Computed values

r2SCAN run on am-In2O3, In atom (bonded to 5 O at 2.08 to 2.24 Å) (the higher in coupling of 2 such), melt-quench model no. 3, without defects (remark: such values missed their lab check, which had only other elements; a learned potential made the glass) finished: quadrupole coupling constant C_Q of ¹¹⁵In = 118 MHz, EFG tensor asymmetry = 0.17
LAK on r2SCAN geometries run on amorphous In-Zn oxide (In:Zn = 1:3), In atom (bonded to 6 O; to 5 O without the defect; 2.72 Å from the defect) at interstitial H (charge +1; as a hydroxyl; nearest metals Zn at 2.1 Å, Zn at 2.4 Å, In at 2.6 Å, In at 2.7 Å and Zn at 2.7 Å) (remark: such values missed their lab check, which had only other elements; a learned potential made the glass; includes a lasting rearrangement of the glass; the sign means little, as η is near 1) finished: quadrupole coupling constant C_Q of ¹¹⁵In = -191 MHz
HSE06 on r2SCAN geometries run on amorphous 10:1:1 indium-gallium-zinc oxide, In atom (bonded to 5 O at 2.10 to 2.19 Å), melt-quench model no. 3, without defects (remark: such values missed their lab check, which had only other elements; a learned potential made the glass) finished: quadrupole coupling constant C_Q of ¹¹⁵In = 92 MHz
LAK on r2SCAN geometries run on amorphous InGaZnO4, In atom (bonded to 6 O; 3.90 Å from the defect) at an O vacancy holding two H (charge 0; as two H on metals; the missing O was bonded to 1 Ga and 3 Zn; nearest metals Zn at 1.7 Å, Zn at 1.9 Å, Zn at 2.5 Å, Ga at 3.1 Å and In at 3.4 Å) (remark: such values missed their lab check, which had only other elements; a learned potential made the glass) finished: quadrupole coupling constant C_Q of ¹¹⁵In = 140 MHz